First-principles data

* N$_{2}$TiZr [P4/mmm], +1.2% biaxial strain in the (001) plane: GGA-PBE lattice parameter a 3.189 Å, lattice parameter c 4.407 Å, density 6.193 g/cc, nearest-neighbor distance averaged over all atoms 2.204 Å, shortest Ti–X distance (X in the first shell) 2.204 Å, maximum distance from Ti to its first-shell neighbors 2.255 Å
* O$_{8}$PbSiZr$_{2}$ [I$\bar{4}$m2], +1.6% uniaxial strain along [001]: GGA-PBEsol lattice parameter a 6.733 Å, lattice parameter c 6.599 Å, density 6.058 g/cc, nearest-neighbor distance averaged over all atoms 1.887 Å, shortest Si–X distance (X in the first shell) 1.662 Å, maximum distance from Si to its first-shell neighbors 1.662 Å
* AlCoPt$_{2}$ [P3m1], at 10 GPa: GGA-PBEsol lattice parameter a 2.709 Å, lattice parameter c 8.246 Å, density 15.08 g/cc, nearest-neighbor distance averaged over all atoms 2.475 Å
* Al$_{3}$As$_{2}$Ga$_{3}$N$_{4}$ [Cm]: GGA-PBEsol lattice parameter a 5.878 Å, lattice constant b 10.32 Å, lattice parameter c 5.497 Å, density 4.938 g/cc, nearest-neighbor distance averaged over all atoms 2.016 Å, ∠(a, c) of the conventional cell 90.27 °
* MoS$_{4}$Zr [Cmmm]: r²SCAN lattice parameter a 8.496 Å, lattice constant b 8.583 Å, lattice parameter c 3.456 Å, density 4.157 g/cc, nearest-neighbor distance averaged over all atoms 2.431 Å
* AuFeV2O7 [C2]: GGA-PBE lattice parameter a 7.280 Å, lattice constant b 8.260 Å, lattice parameter c 5.088 Å, density 5.282 g/cc, nearest-neighbor distance averaged over all atoms 1.784 Å, ∠(a, c) of the conventional cell 106.5 °
* MoO$_{4}$W [P$\bar{6}$m2], -0.5% uniaxial strain along [1-100]: PBE+D3(BJ) lattice parameter a 2.807 Å, lattice parameter c 10.01 Å, density 8.329 g/cc, nearest-neighbor distance averaged over all atoms 2.034 Å, shortest O–X distance (X in the first shell) 2.029 Å, maximum distance from O to its first-shell neighbors 2.044 Å
* AlB3N4 [P3m1], +2% biaxial strain in the (11-20) plane: GGA-PBE lattice parameter a 2.742 Å, lattice parameter c 9.156 Å, density 3.259 g/cc, nearest-neighbor distance averaged over all atoms 1.611 Å, shortest N–X distance (X in the first shell) 1.552 Å, maximum distance from N to its first-shell neighbors 1.696 Å